Within HSE06@PBE, a (11-20)-oriented surface of ZnMgSe2 [P3m1, trigonal] (film thickness 8.2 Å) is found to have a calculated smallest direct gap of 3.384 eV.

Within PBE+rVV10L, TiMo3Ge8 [Pm] is found to have a density of states within about 0.4 eV of the Fermi level of 0.366 states/eV per atom.

Within DFT-LDA, MgO is found to have a formation energy of -3.2 eV/atom. When it is measured, the formation enthalpy is -3.12 eV/atom (rock salt).

A neutral nitrogen interstitial defect (N(i)) in Ir2RuTiO8 [Cmm2, orthorhombic] (simulation box of 24 atoms) was studied in DFT (PBE), where its density of states within about 0.4 eV of the Fermi level equals 0.457 states/eV per atom.

A selenium dopant on an antimony site (SeSb) in Al2AsSb [P-4m2, tetragonal] (site fraction 1/8) was studied in DFT (PBEsol), where its lattice constant a equals 4.159 Å, its lattice constant c equals 5.921 Å, its mean distance from the doped site to its 4 nearest neighbours equals 2.552 Å and its change in volume per atom equals -1.567 %.

Within SevenNet-0 (machine-learned potential), a (010)-oriented surface of CuSrBaO3 [Imm2, orthorhombic] (film thickness 6.0 Å) is found to have a surface energy of 0.7 J/m2.

Within DFT (PBEsol), Ta substituting for Nb in L12 NbCo3 [Pm-3m] (1 in 8) is found to have a density of states within about 0.4 eV of the Fermi level of 1.053 states/eV per atom.

A (11-20)-oriented surface of delta1-MoN (film thickness 7.1 Å) was studied in DFT-LDA, where its density of states within about 0.2 eV of the Fermi level equals 0.656 states/eV per atom.